{"compound": "AlIn3N4", "space_group": "Pm-3m", "method": "PET-OMat-S (machine-learned potential)", "remark": "doubtful: the cell and its end members may not have kept one structure", "enthalpy of mixing ΔH_mix from the Fm-3m end members AlN and InN [meV/atom]": 190.6}
{"compound": "AlInN2", "space_group": "P4/mmm", "method": "PBE", "remark": "doubtful: it includes the strain energy of another functional's geometry", "enthalpy of mixing ΔH_mix from the Fm-3m end members AlN and InN [meV/atom]": 314.8}
{"compound": "Al3InN4", "space_group": "Pm-3m", "method": "PBEsol", "enthalpy of mixing ΔH_mix from the Fm-3m end members AlN and InN [meV/atom]": 240.8}